Simulation summary

crystal & space group & functional & remark & formation enthalpy [eV/atom] \\
\hline
SnCd2Zn2Te5 & R3m, #160 & hybrid DFT (HSE06) & - & -0.45 \\
Na3Li5S4 & Pm & DFT-PBEsol & - & -1.19 \\
YAgTe2 & P-3m1, #164 & DFT-PBEsol & - & -0.90 \\
BaSn2O3 & C2/c, #15 & DFT-PBEsol & - & -1.87 \\
Sr2MnMgO2Se2 & Cm, #8 & hybrid DFT (HSE06) & - & -2.14 \\
InGa3Sb3As & Pm, #6 & SG4 & - & -0.09 \\
Zr4Ta4AgAu3 & I4mm, #107 & DFT (r2SCAN) & - & -0.28 \\
Hf2AlSiGe & Imm2 & RPA@r2SCAN & - & -0.53 \\
TeSe3O & P1, #1 & hybrid DFT (HSE06) & - & -0.18 \\
Zr3Rh2NiGa3 & P-62m, #189 & PET-OMat-S (machine-learned potential) & - & -0.77 \\
ZrGa2Ge & I4/mmm, #139 & hybrid DFT (HSE06) & doubtful: it includes the strain energy of another functional's geometry & -0.46 \\
AgIn3 & P4/mmm, #123 & DFT-PBEsol & - & 0.00 \\
Si3C & R-3m, #166 & hybrid DFT (HSE06) & - & 0.32 \\
Zr2VRh & P4/mmm, #123 & optPBE-vdW & - & -0.37 \\
SrZnSn & P63/mmc & r2SCAN+SOC & - & -0.62 \\
ZrMoP & P-62m, #189 & DFT-PBEsol & - & -1.09 \\